DFT results

alpha-cristobalite SiO2 (101) surface carrying 4.9 × 10¹⁴ single silanols/cm², band of the Si-O stretch of OH bonded to Si (mixed with the bend of OH bonded to Si; motion of the slab's own bonds; the lower in wavenumber of 2 such; one mode per cell) at the reacting site after the step O-HfCl3* + H2O2 → O-HfCl2(OOH)* + HCl (earlier: HfCl4 binds at O-H and loses Cl as HCl), cell area 1.6 nm² by r2SCAN+rVV10 (remark: such values missed their lab check in r2SCAN+rVV10; the product may have lower forms) -> harmonic vibrational frequency 907 cm⁻¹